Computed values

| Formula | Space group | System | Method | Remark | Result | measured |
|---|---|---|---|---|---|---|
| Ge2AsP | Cm | - | r2SCAN+D3(BJ) | doubtful | mean electron effective mass 0.13 electron masses | - |
| Ta2VMoO6 | R3, #146 | - | r2SCAN+rVV10 | - | net magnetic moment 0.30 μB per atom | - |
| TlIn | R-3m | - | PBEsol | doubtful | density of states within about 0.4 eV of the Fermi level 0.696 states/eV per atom | - |
| ordered Mg0.2Zn0.8O | I-4, #82 | Mg_Zn×, calculated in a cell of 40 atoms | HSE06 | - | calculated widest gap near the Fermi level 3.035 eV; calculated gap between filled and empty levels 3.035 eV | Mg0.2Zn0.8O (alloy, wurtzite, P63mc): optical gap 3.75 eV (film, 300 K, nominal composition, Mg fraction 0.1725 by EDX, Tauc plot of absorption) |
| HfRu | - | slab model of the (110) surface, roughly 11 angstroms thick | LDA | - | calculated band gap 0.00 eV | - |
| ZrTe2 | P-3m1, #164 | 2D sheet, number of layers: 1 | PBEsol | - | density of states within about 0.2 eV of the Fermi level 0.351 states/eV per atom | - |
| Sn2SiGeO8 | Pm | - | PBEsol | - | mean distance from Si to its 6 nearest neighbours 1.847 Å; mean distance from Ge to its 6 nearest neighbours 1.922 Å | - |
| ordered Zr0.5Ti0.5O2 | P2/c, #13 | - | r2SCAN | - | volume 12.9 Å³ per atom | - |